DFT results

Formula; Space group; Case; measured; Method; Result
intermetallic V4Mo3Al; P4/mmm, No. 123; -; -; PBEsol; volume 14 Å³ per atom
Ti2PtN; Cmcm; (010) surface; -; r2SCAN; work function 4.7 eV
lanthanum chromium niobium oxide (La7CrNb24O72); P1, No. 1; -; -; r2SCAN; volume 14 Å³ per atom
F2NP; Cmc2_1, No. 36; -; F2NP (monoclinic, high-temperature form, P21/c): density 2.2 g/cm³ (pycnometry); r2SCAN+rVV10; "density 2.62 g/cm³; energy above competing phases -83 meV/atom; cohesive energy 4.47 eV/atom"
AgCO3Rb; Ibca, No. 73; -; -; r2SCAN; net moment 0.0 μB per atom
orthorhombic CaNbO3; -; (120) slab; -; r2SCAN; work function 2.5 eV
AsAuO4; C2/c, No. 15; -; -; r2SCAN; "density 6.04 g/cm³; energy above competing phases -42 meV/atom; cohesive energy 3.70 eV/atom"
cerium iron silicide (CeFeSi); P4/nmm, No. 129; -; -; r2SCAN; mean energy of a set of vacancies 2.07 eV
tin iridium telluride (Sn15IrTe16); Im-3m, No. 229; -; -; r2SCAN+rVV10; net moment 0.0 μB per atom
cadmium iron iodide (Cd2FeI6); P-31m, No. 162; -; -; r2SCAN+rVV10; "shear modulus 9 GPa; Young's modulus 24 GPa"
DyOPZn; R-3m, No. 166; -; -; r2SCAN; bulk modulus 111 GPa
sulvanite-type Cu3Te4V; -; -; -; an optimally tuned hybrid (PBE-based); "tuned share of exact exchange at short range 13.6 %; spread of the Wannier function that it's tuned on 3.31 Å²"
Ta6MoFe; I4/mmm; (114) surface; -; r2SCAN; "adsorption energy of H2O by r2SCAN -0.79 eV; adsorption energy of NH3 by r2SCAN -1.12 eV; adsorption energy of H2O less that of NH3 by r2SCAN 0.334 eV"
GeNaTe2; P-1, No. 2; -; -; G0W0 with spin-orbit coupling; computed band gap 1.5 eV
barium hafnium molybdenum oxide (Ba24HfMo7O48); P1, No. 1; -; -; r2SCAN; volume 16 Å³ per atom
thulium bismuth telluride (TmBiTe3); R3m, No. 160; -; -; r2SCAN+U+rVV10; energy of formation -0.9 eV per atom
yttrium gallium oxide (Y6Ga3O2); I4/mmm, No. 139; -; -; r2SCAN+rVV10; energy of formation -1.6 eV per atom
Ag2CdGeS4; Pc, No. 7; -; -; r2SCAN; volume 23 Å³ per atom
BaMg(SeO3)2; P21/c; (001) surface; -; r2SCAN+rVV10; surface energy 0.5 J/m²
BiSbTe3; R3m; -; -; rev-vdW-DF2; net moment 0.0 μB per atom
cesium tungsten oxide (Cs2WO4); Pnma, No. 62; (013) slab; -; r2SCAN+rVV10; surface energy 0.3 J/m²
Fe2O4Si; R3m, No. 160; V(O)^{0}, O-rich; -; r2SCAN; defect formation energy 4.8 eV
Hf2CuSi4; Cmcm; (010) surface; -; PBEsol; work function 4.3 eV
Dy2Te4SO14; P-1; -; -; HSE06+D3; energy of formation -1.9 eV per atom
Mg3Se16SiZn12; I-4m2, No. 119; -; -; r2SCANh; net moment 0.0 μB per atom
B3O6Tb; Pbcn, No. 60; -; -; r2SCAN; energy of formation -3.0 eV per atom
AgAsIn2Se2; Cc, No. 9; -; -; DD-r2SCANH with spin-orbit coupling; computed band gap 0.6 eV
CaMn(CO3)2; R-3; -; -; r2SCAN+rVV10; bulk modulus 100 GPa
Ag2SeSiTe2; Cmc2_1, No. 36; -; -; r2SCAN+rVV10; "density 5.74 g/cm³; energy above competing phases 69 meV/atom; cohesive energy 3.26 eV/atom"
sodium lutetium fluoride (Na3LuF6); R3, No. 146; -; -; r2SCAN; "density 4.22 g/cm³; energy above competing phases 42 meV/atom; cohesive energy 4.78 eV/atom"
copper tantalum oxide (Cu6TaO8); I422, No. 97; V(O)^{0}; -; r2SCAN; change of the net moment by a vacancy 0.50 μB
O7Sb2Sr2; Imma, No. 74; start: r²SCAN; -; G0W0@r2SCAN; "least direct gap by G0W0 from r2SCAN 4.36 eV; excess of the least direct gap over the band gap by G0W0 from r2SCAN 0.31 eV"